crystal  space group  theory  result
B₃CdKO₆  C2/c  r2SCAN  hole effective mass along a direction 28° from [101] 1.4 mₑ; hole mass along the b-axis 7.2 mₑ; hole effective mass along a direction 3° from [101̄] 10 mₑ
C16H15AgN4O3S  P-1  r2SCAN+rVV10  density-of-states mass of conduction electrons 2.8 mₑ; effective conduction band density of states (300 K) 1.2e+20 cm^-3; CB1–CB2 separation 0.24 eV; hole effective mass 9.3 mₑ; hole density-of-states effective mass 6.7 mₑ; effective density of states for holes at T = 300 K 4.4e+20 cm^-3
Ru₅Sc₆Sn  Immm  r2SCAN  3d-projected local density of states at the Fermi level per eV per scandium atom 0.21; 4d-projected local density of states at the Fermi level per eV per ruthenium atom 0.23; 5s-projected local density of states at the Fermi level per eV per tin atom 0.036; 5p-projected local density of states at the Fermi level per eV per tin atom 0.30
K₂LiNp₂S₆  C2/m  HSE06  calculated lowest direct bandgap 0.99 eV
BNi₃Si  C2/m  r2SCAN  single-crystal elastic constant C11 354 GPa; single-crystal elastic constant C12 156 GPa; single-crystal elastic constant C13 154 GPa; single-crystal elastic constant C22 245 GPa; single-crystal elastic constant C23 180 GPa; single-crystal elastic constant C33 386 GPa
Rb2MnGeI6  P1  r2SCAN+U+rVV10  hole effective mass at 17 degrees from the crystallographic a direction 1.7 mₑ; hole effective mass at 12° from the c axis 4.6 mₑ; hole effective mass mh* at 12° from the b* axis 24 mₑ
Pt₂STe₃  C2/m  r2SCAN+rVV10  3p orbital population per S atom (occupied states) 4.5; occupied S 3p band centre relative to EF -3.69 eV
AuPd₂PtSc₄  R3̄m  r2SCAN  Re(ε) at 633 nm -5.4; imaginary part of the dielectric function at 633 nm 5.8
In₄Zn  I4/m  r2SCAN  Re(ε) at 633 nm -45; imaginary part of the dielectric function at 633 nm 15
CuMgPmSe₃  P2₁/m  r2SCAN  hole mass along the b-axis 0.38 mₑ; hole effective mass at 2 degrees from the crystallographic a direction 3.6 mₑ
Ba4AgCuO6  Cmcm  r2SCAN  linear pressure coefficient of Eg -12.4 meV/GPa; calculated band-gap deformation potential dE_g/d ln V 1.00 eV; calculated derivative of the smallest direct gap with respect to ln V 0.62 eV; bulk modulus 80.2 GPa
Ba₂Co₁₂Si₇  P6̄  r2SCAN  magnetization M 0.4 μB/atom
MgY₂Zn  P4/mmm  r2SCAN  Drude plasma frequency 3.01 eV; square root of the mean-square Fermi velocity 2.89 ×10⁵ m/s; bulk resistivity × electron mean free path 17.6 ×10⁻¹⁶ Ω m²; plasma frequency along the direction where it is lowest 2.75 eV; ωp,max 3.47 eV; resistivity–mean free path product along the best axis 13.5 ×10⁻¹⁶ Ω m²
GaPd₅Sc₂  Pbam  r2SCAN  V/N 16 Å^3/atom
Ge₂La₆SbTe₃  C2/m  r2SCAN+rVV10  elastic shear modulus 33.9 GPa; elastic modulus 85.3 GPa; lateral contraction ratio ν 0.26; volumetric mass density 6.19 g/cm3; bulk modulus 58.4 GPa; universal anisotropy 1.4
Cs6H3Br2Cl  C2/m  r2SCAN+rVV10 shifted to the HSE06 gap  lowest photon energy with direct absorption coefficient α_dir ≥ 1 μm⁻¹ 4.30 eV; calculated absorption onset energy minus bandgap 0.20 eV; lowest photon energy with direct absorption coefficient α_dir ≥ 10 μm⁻¹ 4.64 eV; coefficient of direct absorption for 589 nm light 0.00 per μm; maximum theoretical PV efficiency for a 0.5-micrometer-thick absorber (direct absorption only) 0.0 %